DFT results

- Pd$_4$Zn$_2$AgSn (space group P4/mmm, No. 123): r²SCAN D(E) averaged from about 0.2 eV below to about 0.2 eV above E$_F$ 0.389 states/eV per atom
- HfTi3Sn8 (space group P422): optPBE-vdW (remark: doubtful: the cell and its end members may not have kept one structure) E$_{mix}$ (ref. HfSn$_2$ and TiSn$_2$, both I4/mcm) 2.943 meV per atom
- Ru$_2$AlSi (space group Fm-3m, No. 225), -0.5% uniaxial strain parallel to [110]: PBEsol+DMFT calculated E$_{gap}$ 0.00 eV
- Pd$_3$Cd (space group Pm-3m, No. 221): vdW-DF3-opt1 (remark: doubtful) average Fermi velocity 3.363 10⁵ m/s
- Pt$_2$CdCu (space group P4mm, No. 99): r2SCAN+rVV10 average volume per atom 15.2 Å^3/atom
- CdI2-type HfS$_2$, under +3% shear between [1-100] and [11-20]: r2SCAN0 calculated E$_{gap}$ 2.70 eV; vs expt.: unstrained HfS2 (P-3m1): band gap = 1.96 eV (indirect)
- YZn$_2$Ga (space group Amm2, No. 38): PET-OMat-S (machine-learned potential) B$_0$ 72 GPa
- Mg3Zn2O5 (space group C2/m): GGA-PBEsol conduction-band effective mass 0.28 m_0
- Ni$_6$InSb (space group P-6m2, No. 187): MACE-MPA-0 (machine-learned potential) v$_t$ (polycrystal) 2.585 km/s, elastic Debye temperature θ$_D$ 367.4 K
- Pt$_4$InGa$_3$Ge$_4$ (space group P-43m, No. 215): MACE-MPA-0 (machine-learned potential) longitudinal wave velocity of the polycrystalline aggregate 3.506 km/s, v$_t$ (polycrystal) 1.440 km/s, elastic Debye temperature θ$_D$ 182.5 K
- Ru$_2$CuAl (space group P4/mmm, No. 123): r²SCAN D(E) averaged from about 0.2 eV below to about 0.2 eV above E$_F$ 0.758 states/eV per atom, Drude plasma energy ħω_p averaged over directions 5.870 eV, intraband plasma frequency ω$_p$ (E ∥ ab) 5.847 eV, free-carrier plasma energy in the c direction 5.916 eV, ρ$_{0λ}$ averaged over transport directions 7.235 10⁻¹⁶ Ω m², ρλ figure of merit for basal-plane transport 7.123 10⁻¹⁶ Ω m²
- Ba$_4$Pt$_4$Zn$_3$Cd (space group Imm2, No. 44): GGA-PBEsol D(E) averaged from about 0.4 eV below to about 0.4 eV above E$_F$ 0.455 states/eV per atom, highest zone-center phonon frequency of the computed cell 199.9 cm^-1, E$_{mix}$ (ref. BaPtZn and BaPtCd, both P63/mmc) 4.577 meV per atom